ThAl4C4 in I4/m, (120) surface by r²SCAN+rVV10 -> surface energy γ 1.87 J/m²